Simulation summary

When AgCdGaTe₃ (No. 9) (temperature: 600, bands: hse06, carriers: electrons, doping: 19) is calculated with strained cells' levels (r2SCAN, without spin-orbit coupling), the electron deformation potential is 5.9 eV.

When ordered Ga₀.₅Al₀.₅Sb (No. 160) is calculated with strained cells' levels (r2SCAN, without spin-orbit coupling), the electron deformation potential is 5.4 eV.

We ran strained cells' levels (r2SCAN, without spin-orbit coupling) on CdAlBiTe (No. 160) (temperature: 600, bands: hse06, carriers: electrons, doping: 19) and found that its electron deformation potential is 6.2 eV.

When AgCuInGaTe₄ (No. 82) is calculated with strained cells' levels (r2SCAN, without spin-orbit coupling), the electron deformation potential is 6.0 eV.

When CuZn₂AlTe₄ (No. 121) is calculated with strained cells' levels (r2SCAN, without spin-orbit coupling), the electron deformation potential is 6.4 eV.

We ran strained cells' levels (r2SCAN, without spin-orbit coupling) on Na₅InS₄ (No. 11) and found that its electron deformation potential is 1.2 eV.

We ran strained cells' levels (r2SCAN, without spin-orbit coupling) on In₂Ga₃As₃S₃ (No. 157) (temperature: 900, bands: hse06, carriers: electrons, doping: 19) and found that its electron deformation potential is 1.9 eV.

We ran strained cells' levels (r2SCAN, without spin-orbit coupling) on Bi2In4Se9 (P-3c1) (temperature: 300, bands: hse06, carriers: electrons, doping: 19) and found that its electron deformation potential is 3.7 eV.

When AgGaTeSe (No. 9) is calculated with strained cells' levels (r2SCAN, without spin-orbit coupling), the electron deformation potential is 6.1 eV.

When W2SbAs3O12 (Pm) (temperature: 900, bands: hse06, carriers: electrons, doping: 19) is calculated with strained cells' levels (r2SCAN, without spin-orbit coupling), the electron deformation potential is 4.3 eV.

We ran strained cells' levels (r2SCAN, without spin-orbit coupling) on Na₂ZnO₂ (No. 14) and found that its electron deformation potential is 2.3 eV.

We ran strained cells' levels (r2SCAN, without spin-orbit coupling) on defect chalcopyrite ZnIn₂Se₄ and found that its electron deformation potential is 2.9 eV.

We ran strained cells' levels (r2SCAN, without spin-orbit coupling) on Rb₂Te₃ (No. 62) and found that its electron deformation potential is 1.7 eV.

We ran strained cells' levels (r2SCAN, without spin-orbit coupling) on KLaTe₂ (No. 166) and found that its electron deformation potential is 3.2 eV.

We ran strained cells' levels (r2SCAN, without spin-orbit coupling) on CdAlSbTe (R3m) and found that its electron deformation potential is 6.8 eV.

When SnSiO₃ (No. 148) is calculated with strained cells' levels (r2SCAN, without spin-orbit coupling), the electron deformation potential is 4.7 eV.

We ran strained cells' levels (r2SCAN, without spin-orbit coupling) on kesterite-type Cu₂ZnSnS₄ and found that its electron deformation potential is 5.1 eV.

We ran strained cells' levels (r2SCAN, without spin-orbit coupling) on AgGaGe₂Se₆ (No. 9) and found that its electron deformation potential is 1.2 eV.

We ran strained cells' levels (r2SCAN, without spin-orbit coupling) on SnW₂O₈ (No. 13) and found that its electron deformation potential is 2.6 eV.